Simulation summary

PtRu₃ (Imm2, no. 44), +3% shear strain between [100] and [010] by GGA-PBEsol => calculated band gap 0.00 eV
PtRhFeV (Pmmm, no. 47), at 6 GPa by GGA-PBEsol (remark: doubtful) => magnetic moment per atom 0.41 Bohr magnetons per atom
SiGe5N8 (Pm), +5.4% shear strain between [001] and [010] by M06-2X => calculated band gap 7.49 eV
Ga₃Co₄Ta (I4/mmm, no. 139) by GGA-PBEsol => unit-cell parameter a 4.087 Å, lattice constant c 11.60 Å, D_calc 10.73 g cm⁻³, average nearest-neighbor distance 2.494 Å